compound & symmetry & method & lattice constant a [Å] & lattice constant c [Å] & density [g/cm³] & mean distance to the nearest neighbour [Å] & mean distance from In to its 4 nearest neighbours [Å] \\
\hline
InGa2As3 & I-4m2, tetragonal & PBE & 4.160 & 17.77 & 5.175 & 2.530 & 2.645 \\